1. BAlAs2 in Pmm2, +3% biaxial strain in the (001) plane, other dimensions held: hybrid DFT (HSE06) calculated bandgap 0.92 eV
2. tetragonal Al1 Cd2 Li1 S4 in I$\bar{4}$2m: DFT (r2SCAN) minimum optical phonon frequency ω$_{min}$ at the Γ point (imaginary modes negative) 67.70 cm^-1, average high-frequency dielectric constant 4.668, static refractive index n(0) averaged over directions 2.161, double refraction (n$_e$ − n$_o$) 0.019